Simulation summary

rhombohedral CdGaAsS (11-20) (No. 160), top layer CdGaAsS, then CdGaAsS, from the bulk band edges | r2SCAN meta-GGA | E_vac − E_VBM 5.46 eV
tetragonal Ba₂MnTaO₆ (001) (No. 139), top layer O, then 2 Ba, from the bulk band edges | HSE06 hybrid DFT | E_vac − E_VBM 3.92 eV
trigonal ordered Cd₀.₅Zn₀.₅Se (10-12) (No. 156), top layer half a layer of Zn, then CdSe, from the bulk band edges | r²SCAN+rVV10 | E_vac − E_VBM 5.76 eV
hexagonal DyCo(CN)₆ (dysprosium hexacyanocobaltate) (No. 194), (10-10) surface plane, top layer 2 N, then Dy, from the bulk band edges | r2SCAN meta-GGA (remark: 4f levels left out) | E_vac − E_VBM 7.74 eV
tetragonal ordered AlSb₀.₅As₀.₅ (001) (No. 122), top layer half a layer of Al, then SbAs, from the bulk band edges | r²SCAN+rVV10 | E_vac − E_VBM 5.52 eV
triclinic CaSi₂O₅ (100) (No. 2), top layer O, then CaO, from the bulk band edges | HSE06 hybrid DFT | E_vac − E_VBM 7.34 eV
triclinic Cs₂H₂SiP₄O₁₄ (100) (No. 2), top layer HO₂, then O, CsO₃, Cs, 2 P, P, P and 4 O, from the bulk band edges | HSE06 hybrid DFT | E_vac − E_VBM 8.19 eV
CaCuF4 (I4/mcm), (100) surface, ending in 2 F over CaCu, from the bulk band edges | r2SCAN meta-GGA | E_vac − E_VBM 7.97 eV
triclinic PrMoO₄Br (001) (No. 2), top layer Br, then O, from the bulk band edges | r2SCAN meta-GGA (remark: 4f levels left out) | E_vac − E_VBM 7.66 eV
triclinic C₁₈H₁₀Cl₈CuF₄N₂S₂ (01-1) (No. 2), top layer H, then Cl, from the bulk band edges | r²SCAN+rVV10 | E_vac − E_VBM 5.82 eV
AgAuP3 (C2/m), (001) surface, ending in half a plane of Ag over P, from the bulk band edges | HSE06 hybrid DFT | E_vac − E_VBM 5.08 eV
monoclinic ordered Cd₀.₅Zn₀.₅Te₀.₇₅Se₀.₂₅ (11-1) (No. 5), top layer CdTe, then ZnTe, from the bulk band edges | r²SCAN+rVV10 | E_vac − E_VBM 5.54 eV
tetragonal Ti₂Pt₂AlSb (112) (No. 122), top layer 2 Ti, then Pt, from the bulk band edges | HSE06 hybrid DFT | E_vac − E_VBM 4.17 eV
chalcopyrite AgGaSe2 (I-42d), (101) surface, ending in Se over Ga, from the bulk band edges | r²SCAN+rVV10 | E_vac − E_VBM 5.71 eV
CuInS2 (Pna21), (010) surface, ending in S over CuIn, from the bulk band edges | HSE06 hybrid DFT | E_vac − E_VBM 5.84 eV; vs observed: CuInS2 (I-42d): ionisation energy = 5.05 eV
monoclinic CsOH·3H₂O (100) (No. 14), top layer Cs, then O, from the bulk band edges | HSE06 hybrid DFT | E_vac − E_VBM 6.58 eV
LaMg2NbN4 (Pmn21), (110) surface, ending in La over N, from the bulk band edges | r2SCAN meta-GGA | E_vac − E_VBM 3.29 eV
orthorhombic LaYO₃ (lanthanum yttrium oxide) (No. 74), (010) surface plane, top layer half a layer of LaO, then O, from the bulk band edges | HSE06 hybrid DFT | E_vac − E_VBM 4.16 eV
triclinic C₂H₆K₃O₈P (1-10) (No. 2), top layer H (out of HO), then half a layer of H₂O₂, O (out of HO), H (out of HO), K, half a layer of H₂O₂, KH, O (out of HO) and O, from the bulk band edges | HSE06 hybrid DFT | E_vac − E_VBM 6.38 eV
monoclinic MgP₂O₆ (magnesium metaphosphate) (No. 15), (100) surface plane, top layer 2 O, then P and O, from the bulk band edges | r2SCAN meta-GGA | E_vac − E_VBM 11.27 eV
tetragonal BaPr₂ZnO₅ (102) (No. 140), top layer Pr, then O, from the bulk band edges | HSE06 hybrid DFT (remark: 4f levels left out) | E_vac − E_VBM 4.89 eV
triclinic C₄H₁₄MnN₈O₆ (010) (No. 2), top layer O (out of HO), then H (out of HO) and H, from the bulk band edges | r²SCAN+rVV10 | E_vac − E_VBM 5.48 eV
tetragonal MnSnGeO₆ (101) (No. 102), top layer O, then GeO, from the bulk band edges | HSE06 hybrid DFT | E_vac − E_VBM 8.80 eV
orthorhombic BaNiF₄ (barium nickel fluoride) (No. 36), (010) surface plane, top layer F, then F and Ba, from the bulk band edges | HSE06 hybrid DFT | E_vac − E_VBM 8.25 eV
monoclinic SnGeS₃ (110) (No. 14), top layer Sn, then S, from the bulk band edges | HSE06 hybrid DFT | E_vac − E_VBM 5.41 eV
wurtz-stannite Li₂CdSiS₄ (010), top layer Li₂S₂, then S, from the bulk band edges | r2SCAN meta-GGA | E_vac − E_VBM 6.19 eV
MnSb2O4 (P42/mbc), (210) surface, ending in SbO2 over SbO2, O, Sb (out of SbO), O, Mn2Sb2, O, O, O (out of SbO), O, 2 O (out of SbO2), Sb (out of SbO2) and 2 Mn, from the bulk band edges | r²SCAN+U | E_vac − E_VBM 5.81 eV
tetragonal NaAlTe₂ (110) (No. 140), top layer half a layer of Na, then Te, from the bulk band edges | HSE06 hybrid DFT | E_vac − E_VBM 4.30 eV
triclinic Sr₃Ga₄O₉ (010) (No. 2), top layer O, then Ga, from the bulk band edges | r2SCAN meta-GGA | E_vac − E_VBM 6.54 eV
cubic rubidium nickel fluoride (100), top layer NiF₂, then RbF, from the bulk band edges | HSE06 hybrid DFT | E_vac − E_VBM 8.36 eV
monoclinic Cd₃O₂S (010) (No. 9), top layer CdO, then S, from the bulk band edges | r2SCAN meta-GGA | E_vac − E_VBM 6.17 eV
orthorhombic Y₂S₃ (yttrium(III) sulfide) (No. 62), (100) surface plane, top layer S, then Y and S, from the bulk band edges | HSE06 hybrid DFT | E_vac − E_VBM 6.07 eV